Computed values

[r²SCAN] monoclinic Ag3HfO5Rh (Cc, monoclinic): E_f = -1.43 eV/atom
[r²SCAN+rVV10] triclinic Ge3Se7 (P1, triclinic): E_f = -0.26 eV/atom
[r²SCAN+U] Cs23Ca3GdNi4F48 (Cm): E_f = -2.89 eV/atom
[r²SCAN+rVV10] Ag2PtSe3 (P-31m), no spin: E_f = -0.21 eV/atom
[r²SCAN+rVV10] orthorhombic AgBiSr (Pnma, orthorhombic): E_f = -0.71 eV/atom
[r²SCAN] FeCoAl4 (I41/amd): E_f = -0.34 eV/atom
[r²SCAN+rVV10] tetragonal Ag2S3SnZn (P4/nmm, tetragonal): E_f = -0.29 eV/atom
[r²SCAN] monoclinic Ba3P4Y2 (C2/c, monoclinic): E_f = -1.47 eV/atom